Simulation summary

We ran MACE-MPA-0 (machine-learned potential) on C substituting for S in Cu3AsS4 [I-42m] (1 in 16) and found that its substitution energy is 3.06 eV.